Calculated properties

magnesium germanium arsenide (MgGeAs2) (space group Pna21, #33) | GGA-PBEsol (remark: doubtful) | mean electronic dielectric constant ε∞: 11.68 | direction-averaged n(0): 3.417
MgCdZn2Te4 (space group I-4, #82) | r²SCAN | mean electronic dielectric constant ε∞: 6.916 | direction-averaged n(0): 2.630
ordered In0.5Ga0.5Se (space group P21/m, #11) | r²SCAN (remark: doubtful) | mean electronic dielectric constant ε∞: 7.695 | direction-averaged n(0): 2.774
Sr2In2O2Te3 (space group C2/m, #12), constrained to the Sr2Bi2O2Te3 lattice | GGA-PBEsol (remark: doubtful) | mean electronic dielectric constant ε∞: 10.25 | direction-averaged n(0): 3.202
K2Li2HfSe4 (space group C2/m) | GGA-PBEsol (remark: doubtful) | mean electronic dielectric constant ε∞: 6.253 | direction-averaged n(0): 2.501
Cd3Al2Se6 (space group R3, #146) | r²SCAN | mean electronic dielectric constant ε∞: 5.612 | direction-averaged n(0): 2.369
Cs3H2F (space group P-3m1, #164) | PBEsol+D3(BJ) | mean electronic dielectric constant ε∞: 2.883 | direction-averaged n(0): 1.698 | optical anisotropy Δn (ne − no): -0.001
orthorhombic cesium tin bromide | GGA-PBEsol | mean electronic dielectric constant ε∞: 4.308 | direction-averaged n(0): 2.076